DFT results

ordered CsAuZn0.5Hg0.5Te2 (C222, No. 21)
functional: WC
remark: doubtful: it includes the strain energy of another functional's geometry
excess enthalpy over a mechanical mixture of Cmme CsAuHgTe2 and Cmme CsAuZnTe2: 1.829 meV atom⁻¹